Task: estimate the RPBE result for HgCdCs2Cl6 [Fm-3m] (remark: doubtful).
Answer: hole mass (harmonic mean over directions) 0.637 m_e

Task: estimate the PBEsol result for BaSrLiReO6 [F-43m] (remark: doubtful).
Answer: hole mass (harmonic mean over directions) 1.807 m_e

Q: What does PBE give for Li6Sb2Se3S3 [P1]?
A: The hole mass (harmonic mean over directions) is 1.143 m_e and the energy of mixing from Li3SbS3 and Li3SbSe3 in the R-3 structure is 4.016 meV/atom.

Q: What does PBEsol give for LiAg3C2O6 [P1]?
A: The hole mass (harmonic mean over directions) is 1.155 m_e.